Computed values

r2SCAN+rVV10 predicts that CsRb2I3 (P-3m1, No. 164) has a 5p orbital population per Cs atom (occupied states) of 6.0, a DOS-weighted average of E − E_VBM over occupied Cs 5p states of -6.89 eV, a 4p orbital population per Rb atom (occupied states) of 6.0, a DOS-weighted average of E − E_VBM over occupied Rb 4p states of -9.37 eV, a 5p orbital population per I atom (occupied states) of 5.8 and a DOS-weighted average of E − E_VBM over occupied I 5p states of -0.41 eV. r²SCAN predicts that CsBaCrH6 (P3m1) has an electron DOS effective mass of 1.8 m_0, an effective density of states at the conduction band edge at room temperature of 6e+19 cm⁻³, an energy offset of the next same-spin conduction band of 0.30 eV, a mh* of 42 m_0, an effective hole mass for density of states calculations of 23 m_0 and an effective density of states in the valence band at room temperature of 2.8e+21 cm⁻³. r2SCAN+rVV10 gives Y8SiAs3Te4 (R-3m, No. 166) an Y 4d PDOS at EF (states/eV/Y atom) of 0.58, a Si 3p PDOS at EF (states/eV/Si atom) of 0.094, an As 4s PDOS at EF (states/eV/As atom) of 0.003, an As 4p PDOS at EF (states/eV/As atom) of 0.063, a Te 5s PDOS at EF (states/eV/Te atom) of 0.003 and a Te 5p PDOS at EF (states/eV/Te atom) of 0.079. r²SCAN predicts that MgAu2Al (P4/mmm, No. 123) has an ε2^inter(0.5 eV) of 38, an ε2^inter(0.75 eV) of 21, an ε2^inter(1 eV) of 39, an ε2^inter(1.25 eV) of 48, an ε2^inter(1.5 eV) of 43 and an ε2^inter(2 eV) of 19. r²SCAN gives Sr2Ir2Ge2B (C2/m, No. 12) a mean atomic volume of 21 Å^3/atom. r2SCAN+rVV10 gives Na4PbSi2Te6 (C2) a computed min. direct gap (incl. SOC) of 1.87 eV. r2SCAN+U shifted to the HSE06 gap gives ZnNiTiO4 (P4122) a refractive index in the long-wavelength limit of 2.12, a high-frequency dielectric constant of 4.51, a refractive index at 589 nm of 2.19, a long-wavelength birefringence of 0.011, a birefringence value (Δn) at λ = 589 nm of 0.012 and an Abbe number Vd of 23. r²SCAN gives Ti2TaB6 (P6/mmm, No. 191) an average net Bader charge per Ti atom of 1.52 e, an average net Bader charge per Ta atom of 1.55 e and an average net Bader charge per B atom of -0.76 e. r²SCAN predicts that Ca3Mg4In4 (Immm, No. 71) has a ρλ figure of merit along the worst transport axis of 27.2 ×10⁻¹⁶ Ω m². r²SCAN gives YIrAl4 (Pmma) an Y 4d PDOS at EF (states/eV/Y atom) of 0.61, an Ir 5d PDOS at EF (states/eV/Ir atom) of 0.19 and an Al 3p PDOS at EF (states/eV/Al atom) of 0.11. r²SCAN predicts that ScTaRu2 (Pmma, No. 51) has an E_f of -0.7 eV/atom. r²SCAN gives Cu5SnAs (P4/mmm, No. 123) a nearest-neighbour bond length d(Cu–As) of 2.44 Å, a minimum Cu–Cu interatomic distance of 2.68 Å and a nearest-neighbour bond length d(Cu–Sn) of 2.68 Å.